First-principles data

Task: estimate the DFT (r2SCAN) result for interstitial Ar in InAl3As4 [P-43m] (an ordered alloy).
Answer: Bader charge of the Ar atom (defect charge +2) -0.11 e and Bader charge of the Ar atom (defect charge 0) -0.21 e